DFT results

ordered Cs₁.₅Rb₀.₅GeCl₃Br (Amm2) by GW (G0W0 from PBE) → theoretical energy band gap 2.8 eV
ordered ScSbSe₁.₅Te₁.₅ (Cm), atomically thin sheet, number of layers: 1 by r2SCAN+D3(BJ) → average nearest-neighbour interatomic distance 2.818 Å, thickness between the outermost atoms 6.982 Å, lattice constant a 4.069 Å, b-axis length 7.041 Å
Ca2CrNbO6 (P21/c) by HISS (remark: not the ground state) → theoretical max. energy gap near E_F 4.598 eV, theoretical ε(lowest unoccupied) − ε(highest occupied) 4.598 eV, largest atomic spin magnetic moment 2.595 Bohr magnetons
AuPd₂Ba (101̄0) surface (R3̄m), 8.0 Å thick by r2SCAN+SOC → work function 3.6 eV
ordered In₀.₃₇₅Ga₀.₆₂₅P₀.₂₅Sb₀.₇₅ (Pmm2), As substituting for P (next to 2 Ga and 2 In), substitution level 1/4 by DFT (PBEsol) → substitutional energy -0.1 eV
Co₃Ru₂ (100) surface (C2/m), 10.9 Å thick by HSE06 hybrid DFT (remark: doubtful: it includes the strain energy of another functional's geometry) → γ_surf 2.4 J/m2
SnTi₃ (Pm3̄m), Cu substituting for Sn, substitution level 1/8 by DFT-LDA → D(E) averaged from about 0.4 eV below to about 0.4 eV above E_F 1.473 states/eV per atom
Pt₇Rh₅ (C2/m) by HSE06 hybrid DFT → D(E) averaged from about 0.4 eV below to about 0.4 eV above E_F 1.142 states/eV per atom
Hf₂ScN₃ (101̄0) surface (P3̄m1), 11.0 Å thick by DFT (PBEsol) → theoretical energy band gap 0.0 eV
LaAs5 (P21/m), Pb substituting for As (5-fold site), 1 in 30 by r2SCAN meta-GGA → lattice constant a 4.946 Å, b-axis length 10.45 Å, c-axis length 6.030 Å, mean dopant–neighbour distance over the 2 closest atoms 2.751 Å, atomic volume change ΔΩ/Ω_0 1.200 %
PdPtRhNb (I4̄m2), neutral Nb antisite on the Pd site, simulation box of 32 atoms by DFT (PBEsol) → D(E) averaged from about 0.4 eV below to about 0.4 eV above E_F 0.637 states/eV per atom
Zr₂Hf₃C₂N₃ (C2/m), Ti substituting for Zr, substitution level 1/6 by TM → D(E) averaged from about 0.4 eV below to about 0.4 eV above E_F 0.235 states/eV per atom
VMgO₂ (C2/m), Sr substituting for Mg, substitution level 1/8 by PBEsol+DMFT → maximum long-time d-shell magnetic moment in the paramagnetic phase 2.897 Bohr magnetons, maximum equal-time d-shell moment 2.973 Bohr magnetons
CuHf₂Ge (010) surface (P2₁/m), 11.2 Å thick by r2SCAN meta-GGA → work function 3.7 eV
InMnLa₃S₇ (P6₃) by HSE06 hybrid DFT (remark: not the ground state; doubtful) → theoretical energy band gap 2.9 eV
MnCoS₃ (P2₁/m) by DFT-LDA → D(E) averaged from about 0.2 eV below to about 0.2 eV above E_F 0.495 states/eV per atom, spin polarization P close to the Fermi level -13.76 %, largest atomic spin magnetic moment 2.076 Bohr magnetons